- Zn8BS9 in Cm, middle dopant pair: PBEsol interaction energy of the pair (negative for attraction) -0.287 eV
- MgScPdNi in F-43m, neutral Mg vacancy (V_Mg), cell size N_atoms = 32: r²SCAN+rVV10 density of states within about 0.4 eV of the Fermi level 0.588 states/eV per atom
- V3Mo3Sn2 in R32: r2SCAN density of states within about 0.4 eV of the Fermi level 0.533 states/eV per atom
- 2H beta-GaSe, Ta-for-Se substitution (Ta_Se), 1 out of 16: r²SCAN+D3(BJ) substitution energy 5.57 eV
- Mg4Au2Sn in R-3m, neutral Sn vacancy (V_Sn), cell size N_atoms = 28: AM05 density of states within about 0.4 eV of the Fermi level 0.352 states/eV per atom
- Pt2Ni3 in Pm: HSE06 net moment 0.77 μB per atom
- CdSn2I6 in C2/m: HSE12s theoretical smallest direct gap 2.692 eV
- Ti8ZnSb2 in P-1, neutral Zn-on-Ti antisite (site 1 of 4), 33-atom cell, from the pure elements: r2SCAN defect formation energy 0.25 eV
- LaInOSe2 in Aem2: HSE06 theoretical band gap 1.97 eV
- Pd3InSn in C2/m, (100) surface plane, 14.6 Å thick: PBEsol density of states within about 0.2 eV of the Fermi level 0.353 states/eV per atom
- La4Pd3Ag in Pmm2: r2SCAN density of states within about 0.4 eV of the Fermi level 0.812 states/eV per atom
- SrPb3 in Pm-3m: optB88-vdW bulk modulus 36 GPa
- GaAl2PSb2 in Imm2, (100) surface plane, 6.3 Å thick: r2SCAN ionization potential 5.34 eV
- ZrSeTe in P2_1/m, ultrathin sheet, 1 monolayer: optB88-vdW (remark: doubtful: it includes the strain energy of another functional's geometry) energy of formation -1.06 eV per atom
- α′-Ag3In, Bi-for-Ag substitution (Bi_Ag), 1 out of 24: LDA (remark: doubtful) density of states within about 0.4 eV of the Fermi level 0.308 states/eV per atom
- Tl3InSc4O8 in Pm: r2SCAN hole mass (harmonic mean over directions) 2.335 m_e, energy of mixing from TlScO2 and InScO2 in the Ima2 structure -1.328 meV/atom